DFT results

AlRu$_2$Ce$_2$ (space group Cmce) | r2SCAN meta-GGA | 5d orbital population per Ce atom (occupied states): 2.5 | occupied Ce 5d band center relative to the Fermi level: -2.34 eV | 4f orbital population per Ce atom (occupied states): 1.0 | occupied Ce 4f band center relative to the Fermi level: -1.19 eV | 4d orbital population per Ru atom (occupied states): 7.3 | occupied Ru 4d band center relative to the Fermi level: -2.43 eV
Fe$_3$(SO$_4$)$_2$(OH)$_5$·2H$_2$O (space group P1) | r2SCAN+U+rVV10 | 2p orbital population per O atom (occupied states): 5.0 | O 2p-band center vs. VBM (occupied states): -3.36 eV
Co6Ge5 (space group C2/m) | r2SCAN meta-GGA | 3d orbital population per Co atom (occupied states): 8.0 | occupied Co 3d band center relative to the Fermi level: -2.12 eV | 4s orbital population per Ge atom (occupied states): 1.4 | occupied Ge 4s band center relative to the Fermi level: -9.50 eV | 4p orbital population per Ge atom (occupied states): 2.9 | occupied Ge 4p band center relative to the Fermi level: -4.50 eV
PdVTi$_2$N (space group P4/mmm) | r2SCAN meta-GGA | 3d orbital population per Ti atom (occupied states): 2.7 | occupied Ti 3d band center relative to the Fermi level: -2.16 eV | 3d orbital population per V atom (occupied states): 3.7 | occupied V 3d band center relative to the Fermi level: -1.79 eV | 4d orbital population per Pd atom (occupied states): 9.2 | occupied Pd 4d band center relative to the Fermi level: -3.58 eV
Zr2Pd3Cu2 (space group C2/m) | r2SCAN meta-GGA | 4d orbital population per Zr atom (occupied states): 3.0 | occupied Zr 4d band center relative to the Fermi level: -2.89 eV | 4d orbital population per Pd atom (occupied states): 9.3 | occupied Pd 4d band center relative to the Fermi level: -3.66 eV | 3d orbital population per Cu atom (occupied states): 9.7 | occupied Cu 3d band center relative to the Fermi level: -3.25 eV
In$_9$Co$_2$ (space group P2$_1$/c) | r2SCAN meta-GGA | 3d orbital population per Co atom (occupied states): 8.1 | occupied Co 3d band center relative to the Fermi level: -1.46 eV | 5s orbital population per In atom (occupied states): 1.1 | occupied In 5s band center relative to the Fermi level: -5.39 eV | 5p orbital population per In atom (occupied states): 1.9 | occupied In 5p band center relative to the Fermi level: -3.80 eV
B2 MoTa | r2SCAN meta-GGA | 5d orbital population per Ta atom (occupied states): 3.9 | occupied Ta 5d band center relative to the Fermi level: -2.03 eV | 4d orbital population per Mo atom (occupied states): 5.3 | occupied Mo 4d band center relative to the Fermi level: -1.96 eV
Zn$_4$Ir$_3$Ni (space group I4/mmm) | r2SCAN meta-GGA | 3d orbital population per Ni atom (occupied states): 9.0 | occupied Ni 3d band center relative to the Fermi level: -1.41 eV | 5d orbital population per Ir atom (occupied states): 8.5 | occupied Ir 5d band center relative to the Fermi level: -2.39 eV | 3d orbital population per Zn atom (occupied states): 9.9 | occupied Zn 3d band center relative to the Fermi level: -6.95 eV
Ba2Ti6O11N2 (space group Cm) | r2SCAN meta-GGA | 5p orbital population per Ba atom (occupied states): 5.9 | Ba 5p-band center vs. VBM (occupied states): -11.22 eV | 3d orbital population per Ti atom (occupied states): 2.0 | Ti 3d-band center vs. VBM (occupied states): -3.50 eV | 2p orbital population per O atom (occupied states): 5.0 | O 2p-band center vs. VBM (occupied states): -3.09 eV
Zr4AuInN2 (space group P-6m2) | r2SCAN meta-GGA | 4d orbital population per Zr atom (occupied states): 2.8 | occupied Zr 4d band center relative to the Fermi level: -2.70 eV | 5d orbital population per Au atom (occupied states): 9.5 | occupied Au 5d band center relative to the Fermi level: -4.60 eV | 5s orbital population per In atom (occupied states): 1.2 | occupied In 5s band center relative to the Fermi level: -5.54 eV
Ti4Au3Sn2 (space group C2/m) | r2SCAN meta-GGA | 5p orbital population per Sn atom (occupied states): 3.2 | occupied Sn 5p band center relative to the Fermi level: -3.75 eV
MoSb$_2$Se (space group P2$_1$/c) | r2SCAN meta-GGA | 4d orbital population per Mo atom (occupied states): 5.3 | occupied Mo 4d band center relative to the Fermi level: -3.10 eV | 5s orbital population per Sb atom (occupied states): 1.7 | occupied Sb 5s band center relative to the Fermi level: -9.65 eV | 5p orbital population per Sb atom (occupied states): 3.2 | occupied Sb 5p band center relative to the Fermi level: -3.35 eV